According to PET-MAD (a learned potential), silicon moving by the Si(0)-Si(3+)-O route at the boundary of SiO2 with (110)-oriented silicon (entry 53 of model C, Si-Si length 2.36 Å, Si-O-Si angle 141 deg) at a strain of -5.0% has an E_f (relative to the atom in c-Si) of 3.91 eV and a migration barrier of 1.17 eV.